Simulation summary

Ga24Th10RbCs4 in #25 by r2SCAN+rVV10 → ρ 6.72 g/cc, formation energy ΔE_cp relative to the most competing phases 33 meV per atom, cohesive energy (E_coh) 4.18 eV atom⁻¹, N(E_F) 0.24 per eV per atom
MgCoAlO4 in P4122 by r2SCAN meta-GGA → formation energy per atom -2.55 eV atom⁻¹
AgPHSF in #14 by r2SCAN meta-GGA → net magnetization 0.00 Bohr magnetons per atom
Sc4Sr3O9 in #146 by HSE06 hybrid DFT → computed band-gap energy 5.46 eV
PtLa6I10 in #2 by HSE06 hybrid DFT → computed band-gap energy 0.62 eV
BiYOS2 in #129 by r2SCAN meta-GGA → ρ 5.82 g/cc, formation energy ΔE_cp relative to the most competing phases 54 meV per atom, cohesive energy (E_coh) 4.95 eV atom⁻¹
LiAlSiO4 in I-4 by HSE06 hybrid DFT → computed E_g (direct) 7.60 eV
Sr16UTa6TcO24N8 in P2 by r2SCAN meta-GGA → mean atomic volume 14.9 Å^3/atom
Cu2CaTe2 in #166 by HSE06 hybrid DFT → computed E_g (direct) 1.81 eV, computed E_gap with SO coupling 0.92 eV
Fe8VO28P7 in #1 by r2SCAN+U → ρ 3.85 g/cc, formation energy ΔE_cp relative to the most competing phases 20 meV per atom
PdAsP in P213, (100) surface by r2SCAN meta-GGA → ΔE_ads(NH3) at the r²SCAN level -0.77 eV
Ru4Sc4Ba in #139 by r2SCAN meta-GGA → formation energy per atom -0.30 eV atom⁻¹
Al8O7Cl8 in #35, gap: HSE06 by the Bethe-Salpeter equation (on r2SCAN's bands) → BSE-calculated electron–hole binding energy of the lowest-lying spin-singlet exciton 0.958 eV, total oscillator strength density of the lowest-lying bright exciton 1.32 per nm³, first bright exciton's oscillator strength in its most strongly absorbed polarisation 3.9 per nm³, exciton singlet–triplet splitting 1381.1 meV
Sn3In4O12 in #2 by r2SCAN meta-GGA → mean atomic volume 12.2 Å^3/atom
BaCd3S4 in P3121 by r2SCAN+rVV10 → ρ 4.67 g/cc, formation energy ΔE_cp relative to the most competing phases 54 meV per atom, cohesive energy (E_coh) 3.46 eV atom⁻¹
Ga4RhSr in #51 by r2SCAN meta-GGA → rigidity modulus 36 GPa, elastic modulus (E) 92 GPa
TiCuSe2 in #11 by r2SCAN meta-GGA → formation energy per atom -0.85 eV atom⁻¹
Al2MgGeP4 in #82 by HSE06 hybrid DFT → computed E_g (direct) 2.12 eV, computed E_gap with SO coupling 1.95 eV
Bi15RuSc32Sb16 in #221 by r2SCAN+rVV10 → mean atomic volume 25.7 Å^3/atom
CuAgSrSiTe4 in #82 by HSE06+D3 → mean atomic volume 27.6 Å^3/atom
PaYO4 in #12 by r2SCAN meta-GGA → static dielectric constant κ 21.7
Ge2TeS3 in I-4, (001) surface by r2SCAN meta-GGA → γ_surf 0.38 J/m^2
Sn3Mg5SrN8 in #1 by r2SCAN meta-GGA → net magnetization 0.00 Bohr magnetons per atom
Co2Fe3Mn3Zr4 in #187 by r2SCAN meta-GGA → average energy of a set of vacancies 2.71 eV
BeZnO2 in #122, (102)-oriented surface by r2SCAN meta-GGA → γ_surf 1.31 J/m^2
MnCoO2 in #33 by r2SCAN+U → net magnetization 0.50 Bohr magnetons per atom
MoW7Se16 in #187 by HSE06 hybrid DFT → computed band-gap energy 1.48 eV
WAcO4Cl in #14 by r2SCAN meta-GGA → mean atomic volume 17.1 Å^3/atom
Cs3LiCu2MgTe4 in C2/m by r2SCAN+rVV10 → mean atomic volume 31.8 Å^3/atom
Ti2HfPbO8 in #15, (010)-oriented surface, sites: 1 by the study of adsorption in the RPA (on RPBE's orbitals and r2SCAN+rVV10's structures) → adsorption energy of H2O in the random phase approximation -1.10 eV
HfScLaCaO6 in #4 by r2SCAN meta-GGA → formation energy per atom -3.74 eV atom⁻¹
SnBa4O6 in #167 by r2SCAN meta-GGA → mean atomic volume 18.1 Å^3/atom